[r2SCAN+rVV10//rev-vdW-DF2] detachment of one carbon atom from a C4* star to form CCC* and C* on Ir(211), star-C4: three bare carbon atoms around a fourth (remark: the same calculation in rev-vdW-DF2 missed its lab check; the surface itself rearranges): activation barrier from the adsorbed reactant = 0.69 eV